DFT results

- CaPbCu2SnTe4 in F222: r2SCAN+rVV10 ρ_calc 6.34 g/cm3, decomposition energy (negative if stable) 53 meV/atom, cohesive energy of the solid 3.56 eV atom⁻¹
- monoclinic VO(OH) (vanadium(III) oxide hydroxide) in #7: r2SCAN+U magnetic moment 0.00 μB per atom
- hexagonal Cs3AgZnGaSb3 in #174, temperature: 800: PET-MAD corrected by r2SCAN+rVV10, by classical dynamics at 300 K α_L(300 K) from MD with a DFT-corrected MLIP 18.7 ppm/°C
- rhombohedral PbBiSe3 in #160: r2SCAN+rVV10 E_f -0.38 eV atom⁻¹
- trigonal Li2Ca7O8 in #164, temperature: 300, grain: 20: Boltzmann equation in PET-MAD, on a structure that the potential relaxed and DFT didn't orientationally averaged κ_ph at T = 300 K from the BTE with MLIP force constants 11.92 W/(m·K), lattice thermal conductivity along the most conductive direction at 300 K from the Boltzmann transport equation with a machine-learned potential 13.03 W/(m·K), lattice thermal conductivity along the least conductive direction at 300 K (BTE, machine-learned potential) 9.70 W/(m·K), lattice thermal conductivity anisotropy ratio κ_max/κ_min at 300 K (BTE, machine-learned potential) 1.34, isotopically pure mean κ_L at 300 K (MLIP, BTE) 12.17 W/(m·K), average phonon linewidth as a percentage of frequency at 300 K from a BTE calculation with a machine learning potential (MLP) 2.14 %
- LiBe15C8 in F-43m: DFT (r2SCAN) ρ_calc 2.41 g/cm3, cohesive energy of the solid 5.20 eV atom⁻¹, electronic DOS g(E_F) 0.096 per eV per atom
- orthorhombic MgAl2S4 (magnesium thioaluminate) in #74: DFT (PBEsol) ρ_calc 2.66 g/cm3, decomposition energy (negative if stable) 43 meV/atom
- tetragonal CuHgZnInTe4 in #82: DFT (r2SCAN) bulk modulus B 47 GPa
- MgSb4O11 in C2: hybrid DFT (HSE06) calculated direct band gap 2.17 eV, calculated band-gap energy (incl. SOC) 2.17 eV
- hexagonal ZnMoN2 in #186, temperature: 300: Boltzmann equation in PET-MAD, on a structure that the potential relaxed and DFT didn't orientationally averaged κ_ph at T = 300 K from the BTE with MLIP force constants 23.80 W/(m·K), lattice thermal conductivity along the most conductive direction at 300 K from the Boltzmann transport equation with a machine-learned potential 29.37 W/(m·K), lattice thermal conductivity along the least conductive direction at 300 K (BTE, machine-learned potential) 12.65 W/(m·K), lattice thermal conductivity anisotropy ratio κ_max/κ_min at 300 K (BTE, machine-learned potential) 2.32, isotopically pure mean κ_L at 300 K (MLIP, BTE) 26.31 W/(m·K), average phonon linewidth as a percentage of frequency at 300 K from a BTE calculation with a machine learning potential (MLP) 0.88 %
- triclinic Mg11Zn(NO3)2(OH)14F8 in #1: hybrid DFT (HSE06) calculated direct band gap 4.95 eV
- monoclinic CaBi2O4 in #15: r2SCANh calculated direct band gap 3.78 eV, calculated band-gap energy (incl. SOC) 3.61 eV, ρ_calc 7.03 g/cm3, decomposition energy (negative if stable) -16 meV/atom
- trigonal In2S (diindium sulfide) in #164, (01-11)-oriented surface: DFT (r2SCAN) work function 3.56 eV
- Fe8Co7Ni in R3m, (02-21) surface: DFT (r2SCAN) E_surf 2.84 J m⁻²
- trigonal Ca3Mg2Cu2As4 in #164, carriers: electrons: full matrix elements in PBEsol, on HSE06's bands μ_n computed using full matrix elements 110 cm²/Vs
- Ag2PdO3 in P63cm, (10-10) surface: DFT (r2SCAN) (remark: may be polar) E_surf 0.76 J m⁻²